Calculated properties

At the r²SCAN level, BaMgPF [P4/nmm] shows an isochoric specific heat at 298 K of 0.431 J/(g K).
At the r2SCAN + SOC level, ZrOsSi [Pnma] (remark: The undoped crystal's own electrons and holes change the coefficient by 10 μV/K or more up to 10²⁰ per cm³ at 300 K, up to 10²¹ at 600 K and up to 10²¹ at 900 K, and the second set's often at heavier doping and lower temperature too. Those values, of which some even have their sign reversed, hang on the overlap, and on giving electrons and holes the same relaxation time. HSE06 gives these bands a gap of 0.02 eV) shows a undoped Seebeck coefficient with scattering by density of states (300 K) of 12 μV/K, a undoped Seebeck coefficient with scattering by density of states (600 K) of -3 μV/K and a undoped Seebeck coefficient with scattering by density of states (900 K) of -20 μV/K.
According to r2SCAN+rVV10, TlSbP2S6 [P21] has a vibrational free energy (50 K) of 42 meV/atom, a vibrational free energy (100 K) of 38 meV/atom, a vibrational free energy (200 K) of 18 meV/atom, a vibrational free energy (298 K) of -11 meV/atom, a vibrational free energy (600 K) of -140 meV/atom and a vibrational free energy (1000 K) of -369 meV/atom.
According to r2SCAN+U, monoclinic Na4FeO3 [Cc] has an isochoric specific heat at 298 K of 0.874 J/(g K).
At the r²SCAN level, M'-europium orthotantalate (for T = 600 K) shows a frequency below which heat is carried (50%) of 65 cm-1 and a frequency below which heat is carried (90%) of 345 cm-1.
At the r2SCAN+rVV10 level, rhombohedral Ba2PCl [R-3m] (for T = 300 K) shows a median free path (heat carriers) of 17 nm, a median speed (heat carriers) of 1.7 km/s and a median lifetime (heat carriers) of 9.0 ps.
According to PBEsol + SOC, TiIrGa [P-62m] has a resistivity rise at 300 K of 0.37 % per K, a resistivity at 77 K of 14 μΩ cm, a resistivity of 8nm wire along best of three axes at 300 K of 140 μΩ cm, a current weighted mean free path at 300 K of 5.6 nm, a Drude lifetime at 300 K of 20 fs and an electronic thermal conductivity by Wiedemann Franz at 300 K of 7.3 W/(m K).
According to r2SCAN+U, orthorhombic samarium manganite [Pnma] (for T = 300 K) has a lattice thermal conductivity (a) of 5.3 W/(m K), a lattice thermal conductivity (b) of 7.7 W/(m K) and a lattice thermal conductivity (c) of 6.3 W/(m K).
At the HSE06 + SOC level, mobile holes (h⁺) in monoclinic Ba(SCN)Cl [P2_1/m] shows a Seebeck coefficient at 900 K (doping 1e+18 per cm³) of 809 μV/K, a Seebeck coefficient at 900 K (doping 1e+19 per cm³) of 610 μV/K, a Seebeck coefficient at 900 K (doping 1e+20 per cm³) of 412 μV/K and a Seebeck coefficient at 900 K (doping 1e+21 per cm³) of 218 μV/K.
According to r2SCAN + SOC, CB electrons in triclinic Bi4O7 [P-1] has a Seebeck coefficient at 900 K (doping 1e+18 per cm³) of -667 μV/K, a Seebeck coefficient at 900 K (doping 1e+19 per cm³) of -471 μV/K, a Seebeck coefficient at 900 K (doping 1e+20 per cm³) of -274 μV/K and a Seebeck coefficient at 900 K (doping 1e+21 per cm³) of -92 μV/K.
At the r²SCAN level, Sr2PbO4 [Pbam] shows a rms displacement along one axis at 0 K (Sr) of 0.039 Å, a rms displacement along one axis at 0 K (Pb) of 0.029 Å and a rms displacement along one axis at 0 K (O) of 0.058 Å.
According to r2SCAN + SOC, mobile holes (h⁺) in CsCl-type IrGa (remark: The undoped crystal's own electrons and holes change the coefficient by 10 μV/K or more up to 10²¹ per cm³ at 300 K, up to 10²¹ at 600 K and up to 10²¹ at 900 K, and the second set's often at heavier doping and lower temperature too. Those values, of which some even have their sign reversed, hang on the overlap, and on giving electrons and holes the same relaxation time) has a Seebeck coefficient at 900 K (doping 1e+18 per cm³) of -7 μV/K, a Seebeck coefficient at 900 K (doping 1e+19 per cm³) of -7 μV/K, a Seebeck coefficient at 900 K (doping 1e+20 per cm³) of -7 μV/K and a Seebeck coefficient at 900 K (doping 1e+21 per cm³) of -5 μV/K.
At the HSE06 + SOC level, CuPt-ordered InGaP2 [R3m] shows a undoped conductivity over relaxation time (900 K) of 0.00052 ×10¹⁸ per Ω m s.
At the r²SCAN level, rock-salt TiC [Fm-3m] (remark: without LO-TO splitting) shows a top optical phonon of 511 cm-1.
At the r2SCAN+U level, rhombohedral iron(III) selenate [R-3] shows a rms displacement along one axis at 298 K (Fe) of 0.084 Å, a rms displacement along one axis at 298 K (Se) of 0.082 Å and a rms displacement along one axis at 298 K (O) of 0.122 Å.
At the r²SCAN level, hexagonal zirconium thallium carbide [P6_3/mmc] shows a nearest neighbours (Zr–C) of 2.31 Å and a nearest neighbours (Zr–Tl) of 3.19 Å.
According to r2SCAN+rVV10, WMoTe2Se2 [P3m1] (at 600 K) has a lattice thermal conductivity (a) of 16 W/(m K), a lattice thermal conductivity (b) of 16 W/(m K) and a lattice thermal conductivity (c) of 0.80 W/(m K).
According to r²SCAN, tetragonal SrRhGe3 [I4mm] (for T = 600 K) has a cubic forces at classical thermal displacements percent of harmonic of 28, a four phonon percent of heat carrying phonons scattering of 14 and a tunnelling percent of conductivity of 10.
According to r2SCAN+rVV10, 3R-ZIS has an energy of formation of -0.76 eV/atom.
According to HSE06 + SOC, CB electrons in monoclinic Zn2Sn2SbAs3 [C2] has a highest power factor over relaxation time (with a coefficient of at least 100 microvolt per K, 300 K) of 0.76 ×10¹⁰ W/(m K² s) and a highest power factor over relaxation time (with a coefficient of at least 100 microvolt per K, 600 K) of 13 ×10¹⁰ W/(m K² s).
At the r2SCAN+rVV10 level, KMgBi [P4/nmm] shows a rms displacement at 298 K (K, c) of 0.152 Å, a rms displacement at 298 K (K, perpendicular to c) of 0.151 Å, a rms displacement at 298 K (Mg, c) of 0.135 Å, a rms displacement at 298 K (Mg, perpendicular to c) of 0.118 Å, a rms displacement at 298 K (Bi, c) of 0.123 Å and a rms displacement at 298 K (Bi, perpendicular to c) of 0.111 Å.
According to r2SCAN + SOC, mobile holes (h⁺) in triclinic ZnGa2Te3Se [P1] has a highest power factor over relaxation time (300 K) of 6.3 ×10¹⁰ W/(m K² s), a highest power factor over relaxation time (600 K) of 22 ×10¹⁰ W/(m K² s) and a highest power factor over relaxation time (900 K) of 40 ×10¹⁰ W/(m K² s).
At the r2SCAN+U level, trigonal barium nickel niobate [P-3m1] shows a mean linear thermal expansion (100 K) of 5.8 ppm/K, a mean linear thermal expansion (200 K) of 8.8 ppm/K, a mean linear thermal expansion (300 K) of 10.1 ppm/K, a mean linear thermal expansion (400 K) of 10.7 ppm/K, a mean linear thermal expansion (500 K) of 11.0 ppm/K and a mean linear thermal expansion (700 K) of 11.4 ppm/K.
According to r2SCAN + SOC, CB electrons in rhombohedral Mg2TiSnO6 [R3] has a highest power factor over relaxation time (300 K) of 15 ×10¹⁰ W/(m K² s), a highest power factor over relaxation time (600 K) of 27 ×10¹⁰ W/(m K² s) and a highest power factor over relaxation time (900 K) of 28 ×10¹⁰ W/(m K² s).